Calculated properties

Nb3V3Pt2 (R32), (10-10) surface, 4.0 Å film; HSE06 (remark: doubtful: it includes the strain energy of another functional's geometry); surface energy: 2.61 J/m2
Mg5BeNiO8 (Immm, orthorhombic); HSE12; volume: 9.0 Å³/atom